Calculated properties

* trigonal NaLiBe2P2 (space group P-3m1, #164): r2SCAN lowest optical phonon at the zone centre (negative if imaginary) 110.3 cm⁻¹, mean electronic relative permittivity 7.331, long-wavelength refractive index (mean over directions) 2.708
* rhombohedral Nb2AuC (space group R-3m, #166), +1.5% equibiaxial strain in (10-10), other strain components zero: HSE06 lowest optical phonon at the zone centre (negative if imaginary) 68.99 cm⁻¹